First-principles data

| Crystal | Symmetry | System | Theory | Theoretical VBM–CBM gap [eV] |
|---|---|---|---|---|
| Al6Se5S | P3m1, #156 | -3% isotropic strain within the (0001) plane | HSE06+D3 | 2.30 |